Simulation summary

At the HSE06 level, K2PtCl6-type rubidium hexachlorozirconate shows a theoretical energy band gap of 4.8 eV.
At the r2SCAN+U+rVV10 level, CuPd<sub>2</sub>Cl<sub>6</sub> (space group C2/c, monoclinic) shows an enthalpy of formation of -0.6 eV per atom.
According to r2SCAN+rVV10 shifted to the HSE06 gap, Rb<sub>3</sub>KW<sub>2</sub>S<sub>8</sub> (space group P-3m1, trigonal) has a refractive index at 589 nm (E ⊥ c) of 2.29 and a refractive index n in the crystallographic c direction at λ = 589 nm of 2.33.
At the r2SCAN+U level, ordered scheelite-type bismuth iron molybdate shows a hull distance of 0.0 meV per atom, a volumetric mass density of 7.11 g/cm3 and a ΔE<sub>f</sub> with SOC of -1.658 eV per atom. As measured, Bi3FeMo2O12 (phase not stated) has a density of 7.16 g/cm³ (monoclinic, Fe and Mo ordered, powder X-ray diffraction).